DFT results

1. CuPt-ordered GaAlAs2 (R3m), +1.5% uniaxial strain along [0001], other dimensions held: PBE hole effective mass (harmonic mean over directions) 0.110 mₑ, E_strain 2.150 meV per atom, stress along the uniaxial loading direction (positive for tension) 1.926 GPa
2. InScO3 (P3m1), under biaxial strain of -2.4% in the (11-20) plane: vdW-DF-cx (remark: doubtful) hole effective mass (harmonic mean over directions) 1.233 mₑ
3. SrLaGaO4 (I4mm), +2% axial strain in the [110] direction: WC hole effective mass (harmonic mean over directions) 2.268 mₑ, E_strain 3.060 meV per atom, stress along the uniaxial loading direction (positive for tension) 3.635 GPa
4. GeSiO4 (P2/c), +2% biaxial strain in the (001) plane: r²SCAN (remark: doubtful) hole effective mass (harmonic mean over directions) 1.383 mₑ
5. CdZn3Se2Te2 (Pm), under biaxial strain of +2.4% in the (001) plane: r²SCAN (remark: doubtful) hole effective mass (harmonic mean over directions) 0.480 mₑ
6. InScNAs (P3m1): SCAN hole effective mass (harmonic mean over directions) 0.217 mₑ
7. TaSbO5 (I4mm), at 8 GPa: r²SCAN (remark: doubtful) hole effective mass (harmonic mean over directions) 1.435 mₑ
8. YLuO3 (P-3m1), at the lattice parameters of LaLuO3: mBJ hole effective mass (harmonic mean over directions) 1.335 mₑ
9. Tl2SiF6 (Fm-3m): LDA hole effective mass (harmonic mean over directions) 1.005 mₑ
10. Mg4SSe2Te (P3m1): r²SCAN hole effective mass (harmonic mean over directions) 0.532 mₑ
11. Al5P2As2Sb (Imm2): LDA (remark: doubtful) hole effective mass (harmonic mean over directions) 0.395 mₑ
12. RbBr2Cl (P4/mmm): PBEsol (remark: doubtful) hole effective mass (harmonic mean over directions) 2.200 mₑ
13. GaB3N2P2 (Pmm2), pressurized to 2 GPa: LDA hole effective mass (harmonic mean over directions) 0.363 mₑ
14. MgHgZn3S5 (R3m): rSCAN hole effective mass (harmonic mean over directions) 0.557 mₑ
15. B6N5P (Cm), under biaxial strain of -2.4% in the (001) plane: PBE (remark: doubtful) hole effective mass (harmonic mean over directions) 0.310 mₑ
16. HfZnO3 (R32), +2.25% axial strain in the [0001] direction: WC hole effective mass (harmonic mean over directions) 1.703 mₑ
17. WMo4S10 (Cm), under biaxial strain of +3% in the (100) plane: GFN1-xTB (tight binding) hole effective mass (harmonic mean over directions) 0.925 mₑ, E_strain 10.35 meV per atom, avg. in-plane stress (+ = tension) 3.004 GPa
18. Ba2SrZr3O9 (Amm2), at the lattice parameters of Ba2SrTi3O9: PBEsol hole effective mass (harmonic mean over directions) 0.659 mₑ
19. TiSi3O8 (P3m1), under biaxial strain of +4.5% in the (10-10) plane: GLLB-SC hole effective mass (harmonic mean over directions) 1.676 mₑ
20. Mg2CdGe3O6 (Cm): revPBE hole effective mass (harmonic mean over directions) 1.836 mₑ
21. LiBSiO4 (I-4), at the lattice parameters of LiBGeO4: r²SCAN (remark: doubtful) hole effective mass (harmonic mean over directions) 2.498 mₑ
22. InGaAl2Sb4 (Pmm2), at 4 GPa: PBEsol hole effective mass (harmonic mean over directions) 0.131 mₑ
23. Mg3Zn2O5 (C2/m), -3% axial strain in the [001] direction: PBEsol (remark: doubtful) hole effective mass (harmonic mean over directions) 0.949 mₑ
24. Zn5S3SeTe (Imm2), -0.5% biaxial strain in the (001) plane: LAK (remark: doubtful) hole effective mass (harmonic mean over directions) 0.502 mₑ